First-principles data

[optB86b-vdW] anti-CdI2-type Ti2O (P-3m1): mass per unit volume = 5.13 g/cm3, energy relative to the most stable decomposition products = 26 meV atom⁻¹, DOS at the Fermi level = 0.34 per eV per atom; vs measured: density 5 g/cm³ (hexagonal, X-ray density)
[DFT (r2SCAN)] C1 Pr1 Si2 Ta2 (P4/mmm): mass per unit volume = 9.11 g/cm3, energy relative to the most stable decomposition products = 87 meV atom⁻¹, DOS at the Fermi level = 0.50 per eV per atom
[r2SCAN+U] Bi1 Mn1 O3 (R3): mass per unit volume = 8.33 g/cm3, DOS at the Fermi level = 0.045 per eV per atom; vs measured: Bi1 Mn1 O3 (perovskite): density 8.43 g/cm³ (from unit-cell volume)
[DFT (r2SCAN)] Hg4 Sn3 (R-3m): mass per unit volume = 10.49 g/cm3, energy relative to the most stable decomposition products = 125 meV atom⁻¹, cohesive energy (E_coh) = 1.51 eV per atom, DOS at the Fermi level = 0.42 per eV per atom
[DFT (r2SCAN)] Au4 Ba1 K1 (P6/mmm): mass per unit volume = 9.51 g/cm3, cohesive energy (E_coh) = 3.31 eV per atom, DOS at the Fermi level = 0.239 per eV per atom
[DFT (r2SCAN)] Be3 O4 Sr1 (P-62c): mass per unit volume = 3.65 g/cm3, energy relative to the most stable decomposition products = -10 meV atom⁻¹, cohesive energy (E_coh) = 6.06 eV per atom
[DFT (PBEsol)] Cu1 Pr2 Sn4 (Pnma): mass per unit volume = 7.83 g/cm3, DOS at the Fermi level = 0.34 per eV per atom
[r2SCAN+rVV10] Cs1 Mg1 Pr1 S3 (Cmcm): mass per unit volume = 3.65 g/cm3, energy relative to the most stable decomposition products = 55 meV atom⁻¹
[r2SCAN+U] Mn2 O12 Pb3 Si1 V2 (I41/acd): mass per unit volume = 6.56 g/cm3, energy relative to the most stable decomposition products = 14 meV atom⁻¹
[r2SCAN+U] Bi4 O12 Ti3 (I-43d): mass per unit volume = 6.17 g/cm3, energy relative to the most stable decomposition products = 40 meV atom⁻¹; vs measured: Bi4 O12 Ti3 (orthorhombic, Aea2): density 7.85 g/cm³
[DFT (r2SCAN)] Ge2 Li2 Sc1 Y1 (P-4m2): mass per unit volume = 4.30 g/cm3, energy relative to the most stable decomposition products = 308 meV atom⁻¹, cohesive energy (E_coh) = 3.65 eV per atom, DOS at the Fermi level = 0.11 per eV per atom
[hybrid DFT (HSE06)] Ce1 O16 Sn7 (P21/c): mass per unit volume = 6.85 g/cm3, energy relative to the most stable decomposition products = 39 meV atom⁻¹
[r2SCAN+rVV10] B1 F8 N1 (P-43m): mass per unit volume = 2.52 g/cm3, energy relative to the most stable decomposition products = 5 meV atom⁻¹, cohesive energy (E_coh) = 3.37 eV per atom
[DFT (r2SCAN)] Hf1 Mg1 Pt2 Sb2 (I-42d): mass per unit volume = 10.91 g/cm3, energy relative to the most stable decomposition products = -80 meV atom⁻¹, cohesive energy (E_coh) = 5.05 eV per atom, DOS at the Fermi level = 0.00 per eV per atom
[r2SCAN+rVV10] B1 N2 Nd1 (P21): mass per unit volume = 6.14 g/cm3, energy relative to the most stable decomposition products = 57 meV atom⁻¹; vs measured: B1 N2 Nd1 (rhombohedral, R-3c): density 6.24 g/cm³ (calculated from X-ray cell)
[DFT (r2SCAN)] Cu2 Li1 Sb1 (I4/mmm): mass per unit volume = 7.07 g/cm3, energy relative to the most stable decomposition products = 125 meV atom⁻¹, cohesive energy (E_coh) = 3.12 eV per atom, DOS at the Fermi level = 0.11 per eV per atom
[r2SCAN+rVV10] HfSnGeS4 (Pnma): mass per unit volume = 5.26 g/cm3, energy relative to the most stable decomposition products = 31 meV atom⁻¹, cohesive energy (E_coh) = 4.77 eV per atom
[DFT (r2SCAN)] Mg1 N2 Ti1 (I-42d): mass per unit volume = 3.33 g/cm3, energy relative to the most stable decomposition products = 123 meV atom⁻¹, cohesive energy (E_coh) = 5.44 eV per atom
[DFT (r2SCAN)] Fe1 Pd4 (I4/m): mass per unit volume = 11.01 g/cm3, energy relative to the most stable decomposition products = 26 meV atom⁻¹, cohesive energy (E_coh) = 4.34 eV per atom, DOS at the Fermi level = 0.82 per eV per atom
[r2SCAN+U] Cs3 Mo1 O4 (Pnma): mass per unit volume = 4.81 g/cm3, energy relative to the most stable decomposition products = -19 meV atom⁻¹
[DFT (PBEsol)] ScHfInN (P63mc): mass per unit volume = 8.84 g/cm3, DOS at the Fermi level = 0.22 per eV per atom
[r2SCAN+U] O4 Sn1 W1 (P2/c): mass per unit volume = 6.48 g/cm3, energy relative to the most stable decomposition products = 57 meV atom⁻¹
[DFT (LDA)] CuGaI4 (I-4): mass per unit volume = 5.43 g/cm3, energy relative to the most stable decomposition products = -29 meV atom⁻¹
[DFT (r2SCAN)] Au1 S1 (Imma): mass per unit volume = 6.53 g/cm3, cohesive energy (E_coh) = 3.27 eV per atom
[DFT (r2SCAN)] Cd1 O2 Sr1 (Fd-3m): mass per unit volume = 6.48 g/cm3, energy relative to the most stable decomposition products = 28 meV atom⁻¹, cohesive energy (E_coh) = 4.23 eV per atom
[DFT (r2SCAN)] Sn1 Zr2 (I4/mcm): mass per unit volume = 7.28 g/cm3, energy relative to the most stable decomposition products = 61 meV atom⁻¹, cohesive energy (E_coh) = 5.38 eV per atom, DOS at the Fermi level = 0.43 per eV per atom
[r2SCAN+rVV10] At1 Au1 (F-43m): mass per unit volume = 9.43 g/cm3, energy relative to the most stable decomposition products = 247 meV atom⁻¹, DOS at the Fermi level = 0.02 per eV per atom
[rev-vdW-DF2] Ca1 N4 Ta2 (R-3m): mass per unit volume = 7.72 g/cm3, energy relative to the most stable decomposition products = 228 meV atom⁻¹
[r2SCAN+rVV10] B1 F7 S1 (I222): mass per unit volume = 1.67 g/cm3, energy relative to the most stable decomposition products = 25 meV atom⁻¹, cohesive energy (E_coh) = 4.06 eV per atom
[DFT (r2SCAN)] Ba1 In1 P3 Th1 (Cmcm): mass per unit volume = 5.63 g/cm3, energy relative to the most stable decomposition products = 33 meV atom⁻¹, cohesive energy (E_coh) = 4.58 eV per atom
[r2SCAN+rVV10] Be4 Mg1 S5 (P21): mass per unit volume = 2.32 g/cm3, energy relative to the most stable decomposition products = 49 meV atom⁻¹, cohesive energy (E_coh) = 4.56 eV per atom
[DFT (r2SCAN)] Br1 I1 Zr1 (R3m): mass per unit volume = 5.63 g/cm3, energy relative to the most stable decomposition products = 43 meV atom⁻¹, cohesive energy (E_coh) = 3.99 eV per atom